First-principles data

compound & symmetry & system & method & remark & result \\
\hline
SiMeCl3 adsorbed on Si(100)-(2×1), with one OH and one H on each dimer, and every OH on the same side of the row & - & molecularly adsorbed at 0.85 per nm² & r2SCAN+rVV10 & the clean slab may have lower forms & adsorbate charge state from Bader charge analysis (net charge, electron gain negative) 0.01 e; E_vac(after adsorption) − E_vac(before adsorption) 0.05 eV \\
elementary step *MoOCl4 + *AlH3 → *AlH3Cl + *MoOCl3 on the Mo(110) surface & - & - & harmonic transition-state theory on RPBE//rev-vdW-DF2 & a bond is so stretched that an adsorbate may be little more than its pieces; the barrier may be far too high, as the path may not begin at the reactant's lowest pose; only an estimate, as no saddle converged & lg(k_rev/s⁻¹) at 300 °C, site-normalised, unit coverages -0.9 \\
InP (F-43m) at a substitutional C doping level of 6.1×10²⁰ cm⁻³ (P-site dopant fraction x = 3.12%) & - & neutral dopants in a periodic supercell, lattice constants fixed at the undoped r2SCAN+rVV10 values, without SOC & HSE06 on r2SCAN geometries & not checked against measurements & Fermi level position below the valence band maximum 0.179 eV; CBM position above EF 1.452 eV \\
monoclinic HfO2 & P21/c & interstitial Au, net spin 1 μB at charge +2 and 0 μB at charge +1 & HISS & one charge is never the lowest (negative U); such values missed their lab check & vertical PL energy, conduction band electron captured by the defect at q = +2 1.98 eV; vertical photoionization energy for electron emission from charge state +1 5.82 eV \\
gas-phase dissociation Si(OH)(OEt)3 → Si(OH)(OEt)2 + OEt & - & - & B2GP-PLYP-D3(BJ)//ωB97X-D3(BJ) & not checked against measurements; a structure keeps a stray imaginary mode & ΔE_diss(0 K) 5.31 eV \\
the aqueous conversion of [Zr(H3SiO4)2(OH)2(H2O)3] (pentagonal bipyramidal, singlet, ligand bound by 2 O, protonated at O ×6) to [Zr(H3SiO4)2(OH)2(H2O)] (trigonal bipyramidal, singlet, ligand bound by 2 O, protonated at O ×6) & - & balanced by liquid water; ligand, in any protonation state: silicate & PBE0-D3(BJ)/SMD//B3LYP-D4 with no outer waters & not checked against measurements & standard Gibbs free energy change at 25 °C -15.3 kJ/mol \\
gas-phase dissociative ionization e⁻ + GaH2(NHtBu) → GaH2⁺ + NHtBu + 2 e⁻ & - & - & ωB97M-V//ωB97X-D3(BJ) & not checked against measurements & 0 K thermochemical limit for the reaction 10.66 eV \\
H/Si(001)-(2×1) with one subsurface C atom under the active site & - & reaction SiH2(g) + H* → SiH3* (insertion in a surface bond) at a surface Si atom, 2.36 nm² supercell & rev-vdW-DF2//r2SCAN+rVV10 & not checked against measurements; a structure isn't fully relaxed & E_rxn (product vs. separated reactants) -2.70 eV \\
bare α-Al2O3(0001) & - & ordered monolayer of the carboxylic acid C12H24O2 (R-COOH → RCOO* + H*, R = undecyl, H* on a surface anion), 2.56 molecules per nm², 1 per cell & optB88-vdW on rev-vdW-DF2 geometries & not checked against measurements & energy change per molecule on reaction of the gas with the uncoated surface (negative if energy is released) -3.33 eV \\
tetragonal (P42/nmc) HfO2 with Si on 6.25% of the cation sites & - & clamped to the polar phase's (111) plane at +3% biaxial strain, in its own lowest orientation, one quasi-random Hf30Si2O64 cell & r2SCAN+rVV10 & not checked against measurements; the tetragonal cell is distorted, and is tetragonal only on average & calculated VBM–CBM gap (counting any defect levels) 4.93 eV \\
Al(CH2CHCH2)(CH3) on Al/Ni-terminated NiAl(110) & - & - & rev-vdW-DF2 & - & minimum adsorbate–surface Al–Ni distance 2.44 angstrom; shortest Al-Al bond length at the adsorbate/surface interface 2.89 angstrom; minimum adsorbate–surface C–Al distance 2.35 angstrom; largest C-C bond length inside the adsorbate 1.43 angstrom; longest Al–C bond in the adsorbed species 2.09 angstrom \\
the reaction Ru(C2H5)Cp(CO)* → RuCp(CO)* + C2H5* on Ru(0001) & - & - & r2SCAN+rVV10//rev-vdW-DF2 & this method puts whole depositions too far uphill & reaction energy with each species adsorbed separately -0.65 eV \\
amorphous silicon nitride with 20 at.% incorporated H (SiN:H, simulated as Si44N62H26) & - & reaction Si-H + NH3 → Si-NH2 + H2 of one molecule with one Si-H bond, one site selected as typical, initial bond length 1.46 Å, attacked Si linked to 1 H and 3 N, leaving-group H to 1 Si & PBE0-D3(BJ) on r2SCAN+rVV10 geometries & barely checked against measurements; the glass is a bond-switching model; probably about 0.2 eV too low, to judge by coupled cluster on molecules & ETS (vs. free gas + empty glass) 1.91 eV; Ea (from the molecule's lowest state next to the bond) 2.70 eV \\
individual He atom on a suspended single-layer h-BN membrane with an isolated nitrogen monovacancy & - & the relaxed defect's two sides differ, and one is called the upper & r2SCAN+rVV10 & r2SCAN+rVV10 missed its lab check on the few such cases measured & ΔE (free gas → permeation TS) 3.65 eV; adsorption energy (in its physisorption well on the upper side, negative if bound) -0.016 eV; barrier to pass through the sheet from its physisorption well on the upper side 3.66 eV \\
β-Si3N4(0001) covered with NH2 (6.0 nm⁻²) and NH (6.0 nm⁻²) & - & band of the symmetric C-H stretch of CH3 bonded to Si (2 modes per cell) at the reacting site after the step N-H* + SiMe3Cl → N-SiMe2Cl* + CH4, 1.5 nm² surface cell & rev-vdW-DF2 & the product may have lower forms & average bond length for the stretching mode 1.103 angstrom \\
decomposition of chemisorbed or physisorbed IrCl(CO) to surface-bound Ir(CO) and Cl on Al/Ir-terminated IrAl(110) & - & - & optB88-vdW//rev-vdW-DF2 & this method puts whole depositions too far uphill & reaction energy with each species adsorbed separately 0.34 eV \\